Task: estimate the r2SCAN result for Sc2MgCBi [P4/mmm, No. 123].
Answer: Sc-site Vzz -12.1 ×10²¹ V/m², (Vxx − Vyy)/Vzz at the Sc site 0.17, unsigned quadrupole coupling constant (QCC) of Sc 64.6 MHz, highest zero-field quadrupole resonance frequency of the Sc nuclei 13.8 MHz, Mg-site Vzz -4.68 ×10²¹ V/m² and (Vxx − Vyy)/Vzz at the Mg site 0.00

Q: What does r2SCAN give for YScGa6 [P-6m2, No. 187]?
A: The Y-site Vzz is 0.57 ×10²¹ V/m², the (Vxx − Vyy)/Vzz at the Y site is 0.00, the Sc-site Vzz is -0.25 ×10²¹ V/m², the (Vxx − Vyy)/Vzz at the Sc site is 0.00, the unsigned quadrupole coupling constant (QCC) of Sc is 1.32 MHz and the highest zero-field quadrupole resonance frequency of the Sc nuclei is 0.282 MHz.

Q: What does r²SCAN+U give for AgNiScF6 [P-31c, No. 163]?
A: The Sc-site Vzz is 2.11 ×10²¹ V/m², the (Vxx − Vyy)/Vzz at the Sc site is 0.00, the unsigned quadrupole coupling constant (QCC) of Sc is 11.2 MHz, the highest zero-field quadrupole resonance frequency of the Sc nuclei is 2.41 MHz, the F-site Vzz is -5.03 ×10²¹ V/m² and the (Vxx − Vyy)/Vzz at the F site is 0.73.

Task: estimate the r2SCAN result for LaPdAgZn [R3m, No. 160].
Answer: La-site Vzz -6.48 ×10²¹ V/m², (Vxx − Vyy)/Vzz at the La site 0.00, unsigned quadrupole coupling constant (QCC) of La 32.3 MHz, highest zero-field quadrupole resonance frequency of the La nuclei 6.92 MHz, Pd-site Vzz 9.92 ×10²¹ V/m² and (Vxx − Vyy)/Vzz at the Pd site 0.00

Q: What does r2SCAN give for Sc2Pt3In2 [C2/m]?
A: The Sc-site Vzz is -2.52 ×10²¹ V/m², the (Vxx − Vyy)/Vzz at the Sc site is 0.30, the unsigned quadrupole coupling constant (QCC) of Sc is 13.4 MHz, the highest zero-field quadrupole resonance frequency of the Sc nuclei is 2.84 MHz, the In-site Vzz is 10.5 ×10²¹ V/m² and the (Vxx − Vyy)/Vzz at the In site is 0.44.

Task: estimate the r²SCAN+rVV10 result for C16H14INO [P2_1, No. 4].
Answer: O-site Vzz 16.9 ×10²¹ V/m², (Vxx − Vyy)/Vzz at the O site 0.94, unsigned quadrupole coupling constant (QCC) of O 10.5 MHz, highest zero-field quadrupole resonance frequency of the O nuclei 2.79 MHz, N-site Vzz -8.92 ×10²¹ V/m² and (Vxx − Vyy)/Vzz at the N site 0.24

Q: What does r2SCAN give for Rb2HgPb [Cmcm, No. 63]?
A: The Rb-site Vzz is -1.78 ×10²¹ V/m², the (Vxx − Vyy)/Vzz at the Rb site is 0.58, the unsigned quadrupole coupling constant (QCC) of Rb is 5.74 MHz, the highest zero-field quadrupole resonance frequency of the Rb nuclei is 3.03 MHz, the Pb-site Vzz is -25.1 ×10²¹ V/m² and the (Vxx − Vyy)/Vzz at the Pb site is 0.38.

Q: What does r2SCAN give for FeRh3Ir4 [C2/m, No. 12]?
A: The Fe-site Vzz is -1.95 ×10²¹ V/m² and the (Vxx − Vyy)/Vzz at the Fe site is 0.94.